Computed values

1. diamond cubic Si (space group #227), boron on a lattice site neighboring interstitial oxygen, charge -1, C1 but nearly Cs symmetry, atom: the defect's O, with 2 Si as neighbours: DFT (r2SCAN) Si–O–Si valence angle 174 deg